Calculated properties

TlSe-type KInS2 (I4/mcm) / AM05 / E_form: -0.87 eV/atom
Ba2MgO3 (Immm) / PBEsol+D3(BJ) / average electron effective mass: 0.48 m₀
ZrPtSe2Te2 (Pm) / rev-vdW-DF2 / mean density of states in a window of roughly ±0.4 eV centred on E_F: 0.231 states/eV per atom
Sn2GeSi9 (P3m1) / r²SCAN+rVV10 / mean density of states in a window of roughly ±0.4 eV centred on E_F: 0.101 states/eV per atom
AuPS2 (Cm), uniaxial [001] strain of +1.6% / rVV10 / E(ε) − E(0): 0.843 meV per atom / uniaxial tensile stress (negative in compression): 0.752 GPa
PtHgF6 (R-3) / GW (G₀W₀@r²SCAN) / calculated band-gap energy: 4.38 eV
Ta3NbW4 (P4/mmm) / HSE06 / c33: 372.7 GPa / c44: 38.25 GPa / ν_H: 0.402 / speed of sound (longitudinal, polycrystalline): 4.413 km s⁻¹ / polycrystalline transverse sound velocity: 1.784 km s⁻¹ / elastic-constant Debye temperature T_D: 235.0 K
RbCrF6 (R-3) / LDA / maximum spin magnetic moment on a single atom: 0.936 μB
Pd3SnSe5 (R3) / MACE-MPA-0 (machine-learned potential) / bulk modulus B_0: 57 GPa
CsAgBr2 (R-3m) / LDA / calculated minimum direct band gap: 2.150 eV
Au4Ag (I4/mmm) / PET-OMat-S (machine-learned potential) / lowest Γ-point phonon frequency excluding acoustic modes (imaginary reported as negative): 36.51 1/cm
LiCuGa2Se4 (I-4), +1.5% uniaxial strain along [110] / PBEsol (remark: doubtful) / direction-averaged optical dielectric constant: 8.439 / static refractive index n(0) averaged over directions: 2.905